Calculated properties

Crystal  Space group  System  Theory  Remark  Energy per atom referenced to the I4mm atomic arrangement [meV atom⁻¹]
triclinic KLi₂AuO₂  P1  -  DFT-r2SCAN  doubtful: it includes the strain energy of another functional's geometry  44.63
tetragonal SrPbTi₂O₆  P4mm  P4mm chemical order, 33% hetero-pairs  DFT-PBE  doubtful: it includes the strain energy of another functional's geometry  4.813
In4SbBi3  Pmma  Pmma order with 50% unlike pairs  PET-OMAD-S (machine-learned potential)  -  -0.288
tetragonal YSc₂In₂N₅  I4/mmm  -  r2SCAN+rVV10  doubtful: it includes the strain energy of another functional's geometry  -7.980
orthorhombic YScInN₃  Cmmm  -  DFT-r2SCAN  doubtful: it includes the strain energy of another functional's geometry  7.113